Computed values

formula	space group	system	theory	remark	net μ_spin per cell [Bohr magnetons]	max. atomic spin moment ms [Bohr magnetons]
monoclinic PdMnO4	P21/c, No. 14	neutral O monovacancy (next to 2 Mn and 1 Pd), simulation box of 36 atoms	PBEsol	doubtful: it relaxed to a cell whose proportions differ from the given one's by over 8%	0.000	2.305
cubic TlNaCs2F6	Fm-3m, No. 225	O dopant on a F site, x_O = 4.17%	SCAN	-	1	0.795
trigonal AlGa2InP4	P3m1, No. 156	neutral Ga monovacancy (site 1 of 2), simulation box of 32 atoms	PBEsol	doubtful: the moment doesn't fit the electron count, so bands are partly filled on this k-mesh	0.818	0.211
In3PAs2	P21	neutral As vacancy (site 2 of 2), 24-atom cell	r²SCAN+D3(BJ)-ATM	doubtful: the moment doesn't fit the electron count, so bands are partly filled on this k-mesh	0.667	0.106